formula & space group & system & functional & remark & result \\
\hline
amorphous InGaZnO4 of low density (5.53 g/cm³) & - & O atom (bonded to 2 Ga and 1 Zn at 1.84 to 2.01 Å), defect-free, quenched sample 5 & r2SCAN with semicore states & such values missed their lab check; a learned potential made the glass & ¹⁷O C_Q 4.56 MHz \\
Rh(CH₃)(PF₃)₂* + H* → Rh(PF₃)₂* + CH₄* step on the (111) surface of Rh & - & - & harmonic transition-state theory on RPBE//rev-vdW-DF2 & - & log10 of the forward rate coefficient in s⁻¹ per surface site at 200 °C, for unit coverages of the reactants 7.1; log10 of the forward rate coefficient in s⁻¹ per surface site at 300 °C, for unit coverages of the reactants 8.2; log10 of the forward rate coefficient in s⁻¹ per surface site at 400 °C, for unit coverages of the reactants 9.0; log10 of the reverse rate constant in s⁻¹ at 300 °C, per site at unit coverages 1.3 \\
clean GaN(10-10) slab & - & surface Ga atom (bonded to 3 N, and to C of the adsorbate; 0.2 Å above the adsorbate-free surface's top heavy atom) beside reacted SiMe3(NMe2) (split into C4H12NSi (on Ga and N) and CH3 (on Ga)), surface coverage 1.01 nm⁻² & PBEsol ΔSCF on r2SCAN+rVV10 geometries & its lab check passed, but had no case like this; other products may be lower & XPS chemical shift of Ga 2p3/2 from the substrate component 0.36 eV \\
bixbyite In₂O₃ & No. 206 & substitutional N impurity at the O site next to a vacancy on the In sublattice, charge +2, C1 symmetry, further mode above the host's phonon bands: the highest of 4, largest on an O with 4 In as neighbours & r²SCAN & the defect has a further local mode, which wasn't calculated & vibrational frequency in the harmonic approximation 897 cm-1 \\